First-principles data

[r2SCAN meta-GGA] AuInSe₂ (No. 160): density = 8.544 g/cm³, mean distance to the nearest neighbour = 2.768 Å, lattice constant a = 3.927 Å, lattice constant c = 20.51 Å, mean distance from the Au site to its 6 nearest neighbours = 2.888 Å
[r2SCAN meta-GGA] IrIn2 (C2/m), +3% biaxial strain in the (001) plane: lattice constant a = 9.887 Å, lattice constant b = 3.944 Å, lattice constant c = 7.368 Å, density = 11.28 g/cm³, mean distance to the nearest neighbour = 2.729 Å, shortest distance from In to its first shell of neighbours = 2.741 Å
[DFT (PBEsol)] In3Al3P2Sb4 (P3m1), at 1.5 GPa: lowest optical phonon at the zone centre (negative if imaginary) = 26.05 cm⁻¹
[MACE-MPA-0 (machine-learned potential)] AgV (No. 51): volume = 15.9 Å³/atom